At the DFT (r2SCAN) level, an O atom (bonded to 2 In, 1 Ga and 1 Zn; 3.09 Å from the defect) at an O vacancy holding one H (charge +1; as H on metal; the missing O was bonded to 1 In, 1 Ga and 1 Zn; nearest metals Ga at 2.0 Å, Zn at 2.0 Å, In at 2.5 Å, Zn at 3.2 Å and In at 3.4 Å) in a-InGaZnO4 (remark: such values missed their lab check; a learned potential made the glass) shows a ¹⁷O C_Q of -2.56 MHz and a η (EFG) of 0.37.